Calculated properties

Compound, Space group, Case, Method, Formation energy [eV]
indium gallium aluminum arsenide In4Ga2AlAs7, "R3m, rhombohedral", "neutral In-site vacancy (VIn) (site 3 of 4), 56-site supercell, all Δμ = 0 relative to the elemental phases", PET-MAD-S 1.6 (machine-learned potential), 3.40
Zn4SSe3, "P-43m, cubic", "neutral Zn self-interstitial (Zn_i), 32-site supercell, all Δμ = 0 relative to the elemental phases", r²SCAN+D4, 3.49